DFT results

## Bi6HfO8(PO4)2 (C2)
r2SCAN meta-GGA results
ΔE(VB1–VB2): 0.06 eV

## SbO(AsO4) (C2/c, no. 15)
r2SCAN meta-GGA results
ΔE(VB1–VB2): 0.10 eV

## La3B2N5 (P21/c, no. 14)
r2SCAN meta-GGA results
ΔE(VB1–VB2): 0.00 eV

## Sr2(OH)2IBr (Cm)
r2SCAN meta-GGA results
ΔE(VB1–VB2): 0.27 eV

## Ca4HgCl8 (C2/m, no. 12)
r²SCAN+rVV10 results
ΔE(VB1–VB2): 2.31 eV

## Zn2TeSe (R3m, no. 160)
r²SCAN+rVV10 results
ΔE(VB1–VB2): 0.00 eV

## Zn2PdO4 (P4122, no. 91)
r2SCAN meta-GGA results
ΔE(VB1–VB2): 0.00 eV

## K3PbIn3Br8 (R-3m)
r²SCAN+rVV10 results
ΔE(VB1–VB2): 0.00 eV

## Tl2HI2 (C2/m, no. 12)
r²SCAN+rVV10 results
ΔE(VB1–VB2): 0.01 eV

## strontianite (SrCO3)
r2SCAN meta-GGA results
ΔE(VB1–VB2): 0.00 eV

## Rb3ScO3 (C2/m, no. 12)
r2SCAN meta-GGA results
ΔE(VB1–VB2): 0.01 eV

## K2LaPrS4 (P2/m)
r²SCAN+rVV10 results
ΔE(VB1–VB2): 0.00 eV